First-principles data

Zn₄S₂SeTe [P3m1] by HSE → calculated electronic band gap 1.40 eV
CaLa3Ni2Si2 [P1] by HSE → calculated electronic band gap 0.00 eV